Computed values

Crystal & Space group & Case & Method & Remark & Result \\
\hline
tetragonal Ag2BeI4 & I-42m & - & DFT (PBEsol) & - & mean atomic volume 33.4 Å³/atom \\
tetragonal strontium carbide & I4/mmm, no. 139 & -3% biaxial strain in the (001) plane & HSE06 hybrid DFT & - & out-of-plane strain normal to (001) 0.564 % \\
tetragonal Li$_{2}$GaBS$_{4}$ & I$\bar{4}$, no. 82 & - & DFT (PBEsol) & - & mean atomic volume 17.1 Å³/atom \\
tetragonal ScAl$_{5}$N$_{6}$ & P$\bar{4}$m2, no. 115 & - & DFT (PBEsol) & - & directionally averaged long-wavelength refractive index 2.262; optical birefringence (extraordinary minus ordinary) 0.011 \\
tetragonal Cs4OBrI & I4mm & - & HSE06 hybrid DFT & - & calculated electronic band gap 1.89 eV \\
Sr3SSe2 & P-3m1 & +1% uniaxial strain along [1-100] & DFT (PBEsol) & - & lowest zone-center optical phonon frequency (negative if imaginary) 79.15 cm-1 \\
monoclinic CdPb$_{2}$I$_{6}$ & C2/m, no. 12 & on the lattice of MgPb2I6 & r2SCAN+rVV10 & - & calculated lowest direct bandgap 2.792 eV \\
orthorhombic Ba$_{2}$ScO$_{3}$ & Immm, no. 71 & +1.5% uniaxial strain along [001] & DFT (PBEsol) & - & density of states N(E) averaged over approximately E$_{F}$ ± 0.2 eV 0.136 states/eV per atom; E(ε) − E(0) 1.603 meV per atom; uniaxial tensile stress (negative in compression) 1.864 GPa \\
4H-zinc sulfide & - & -1.2% uniaxial strain along [11-20] & vdW-DF3-opt2 & - & E(ε) − E(0) 1.029 meV per atom; uniaxial tensile stress (negative in compression) -1.104 GPa \\
triclinic Hg$_{3}$GeS$_{4}$ & P1, no. 1 & - & HSE06+D3(BJ) & without LO-TO splitting & highest optical phonon frequency at Γ 417 cm-1 \\
rhombohedral Ga$_{3}$B$_{2}$P$_{3}$Sb$_{2}$ & R3m, no. 160 & +1% biaxial strain in the (0001) plane, other dimensions held & DFT (PBEsol) & without LO-TO splitting & highest optical phonon frequency at Γ 671 cm-1 \\
TaB & Cmcm & - & PBEsol+SOC & - & density of states N(E) averaged over approximately E$_{F}$ ± 0.2 eV 0.206 states/eV per atom; mean Fermi velocity ⟨v$_{F}$⟩ 5.995 10⁵ m/s \\
MgZn7Ge4 & P-43m & - & HSE06 hybrid DFT & - & formation enthalpy 0.02 eV per atom \\
wurtzite cadmium selenide & - & -1% uniaxial strain along [1-100] & r2SCAN meta-GGA & - & mean transverse normal strain 0.364 % \\
L12 Pt$_{3}$Sn & - & - & PET-MAD-S 1.6 (machine-learned potential) & without LO-TO splitting & highest optical phonon frequency at Γ 164 cm-1 \\
tetragonal Sc$_{2}$RuPt & P4/mmm, no. 123 & +1% biaxial strain in the (100) plane & DFT (PBEsol) & - & c-axis length 6.362 Å; density ρ 9.606 g cm⁻³; average nearest-neighbor distance ⟨d$_{NN}$⟩ 2.772 Å; minimum first-shell distance around Sc 2.755 Å; longest center-to-vertex distance in the Sc coordination polyhedron 3.300 Å; out-of-plane strain normal to (100) -0.681 % \\